First-principles data

Task: estimate the HSE06 ΔSCF result for a Si atom (bonded to 3 C at 1.83 to 1.88 Å and 1 N at 1.90 Å; bonded to the added N; 1.0 Å into the 4H-SiC from the interface at the Si face (0001) of 4H-SiC) at a C dangling bond (backed by three Si, a C adatom over a second-layer C) with N in place of the C (charge +2; 0.1 Å into the 4H-SiC from the interface at the Si face (0001) of 4H-SiC) in a stack of 4H-SiC slab with SiO2-covered polar surfaces (remark: atoms' shifts narrowly missed their lab check; one small model of the interface; the frozen core made Si's shifts 12% too large in test molecules).
Answer: shift in the silicon 2p core-electron binding energy from its mean inside the pristine 4H-SiC 2.24 eV

Q: What does PBEsol ΔSCF on HSE06 geometries give for a Si atom (bonded to 3 Si at 2.33 to 2.38 Å; 2.1 Å from the defect's centre; 3.0 Å into the Si from the interface) at a Si vacancy (charge -2; 2.9 Å into the Si from the interface) in a stack of SiO2/Si(110) (remark: atoms' shifts narrowly missed their lab check; one small model of the interface; the frozen core made Si's shifts 12% too large in test molecules)?
A: The Si 2p core-level shift relative to the same atom in the defect-free structure is -1.11 eV, the Si 2p ΔBE, initial-state part (with defect minus without, same atom) is -0.92 eV and the final-state term of ΔEB(Si 2p) relative to the same atom in the defect-free model is -0.19 eV.

Q: What does r2SCAN ΔSCF on HSE06 geometries give for a Si atom (bonded to 3 O at 1.62 to 1.64 Å and 1 Si at 2.46 Å; 1.4 Å from the defect's centre; 3.1 Å into the amorphous SiO2 from the interface) at an O vacancy (charge 0; 1.8 Å into the amorphous SiO2 from the interface) in a stack of Si0.75Ge0.25(001)/SiO2 heterostructure with the Si0.75Ge0.25 epitaxially strained to Si (remark: atoms' shifts narrowly missed their lab check; one small model of the interface; the alloy is an ordered stand-in; the frozen core made Si's shifts 12% too large in test molecules; includes this model's interface dipole)?
A: The Si 2p CLS vs. the mean BE in the defect-free Si0.75Ge0.25 interior is 2.94 eV.

Task: estimate the r2SCAN ΔSCF on HSE06 geometries result for a Si atom (bonded to 3 O at 1.70 to 1.91 Å; 0.0 Å from the defect's centre; 1.4 Å into the amorphous SiO2 from the interface) at a regular Si atom (as a self-trapping site) (charge -2; 1.4 Å into the amorphous SiO2 from the interface) in a stack of m-HfO2(001) on a-SiO2 (remark: atoms' shifts narrowly missed their lab check; one small model of the interface; atoms move off their sites; the frozen core made Si's shifts 12% too large in test molecules).
Answer: ΔEB(Si 2p) referenced to the average line position inside the a-SiO2 layer without the defect -2.59 eV

Q: What does r2SCAN ΔSCF on HSE06 geometries give for a Si atom (bonded to 2 O at 1.63 to 1.64 Å and 2 Si at 2.37 to 2.44 Å; 4.6 Å from the defect's centre; 0.2 Å into the Si from the Si/SiO2 interface at the channel's upper face) at interstitial H (charge +1; 0.9 Å into the Si from the Si/SiO2 interface at the channel's upper face) in a stack of HfO2-on-SiO2 dielectric stack on the (001) surface of silicon (remark: atoms' shifts narrowly missed their lab check; one small model of the interface; the frozen core made Si's shifts 12% too large in test molecules)?
A: The silicon 2p core-electron binding energy relative to its average inside the Si with the defect absent is 2.30 eV.

Q: What does r2SCAN ΔSCF on HSE06 geometries give for a Si atom (bonded to 4 O at 1.59 to 1.82 Å; 2.9 Å from the defect's centre; 6.1 Å into the amorphous SiO2 from the other interface) at an O vacancy (charge +2; 4.6 Å into the amorphous SiO2 from the interface) in a stack of orthorhombic Hf0.5Zr0.5O2(100)/amorphous SiO2 stack (remark: atoms' shifts narrowly missed their lab check; one small model of the interface; the alloy is an ordered stand-in; atoms move off their sites; the frozen core made Si's shifts 12% too large in test molecules; not converged with the cell's size)?
A: The Si 2p core-level shift relative to the same atom in the defect-free structure is 1.47 eV.